Computed values

## PtVSe4 (Cm, #8)
r²SCAN+rVV10 results
mean Bader charge (Pt): 0.07 e
mean Bader charge (V): 1.42 e
mean Bader charge (Se): -0.37 e